Simulation summary

At the r2SCAN level, N trapped at a vacancy of Nb in niobium trialuminide in I4/mmm (remark: not checked against measurements) shows a log₁₀ cv for 50% N trapping at 100 °C (cv in vacancies per host atom) of -19.0, a log₁₀ cv for 50% N trapping at 400 °C (cv in vacancies per host atom) of -10.9 and a log₁₀ cv for 50% N trapping at 800 °C (cv in vacancies per host atom) of -7.1.

According to r2SCAN, N trapped at a vacancy in gold in Fm3̄m (remark: not checked against measurements) has a log₁₀ cv for 50% N trapping at 100 °C (cv in vacancies per host atom) of -2.4, a log₁₀ cv for 50% N trapping at 400 °C (cv in vacancies per host atom) of -1.7 and a log₁₀ cv for 50% N trapping at 800 °C (cv in vacancies per host atom) of -1.4.